Computed values

unsupported (101) nanosheet comprising 6 cationic layers of t-ZrO₂ (P42/nmc), indexed on a 3.6 × 3.6 × 5.2 Å cell, clean, co-doped with 1 Ta for Zr and 1 N for O per 45 Å² cell in the outermost cation layer | PBEsol on r2SCAN+rVV10 geometries (remark: not checked against measurements) | ΔE_sol for host + monoclinic TaON → doped host + monoclinic ZrO₂ 0.401 eV per Ta | doping-induced shift of the dopant-side vacuum level relative to the far-side vacuum level -0.09 eV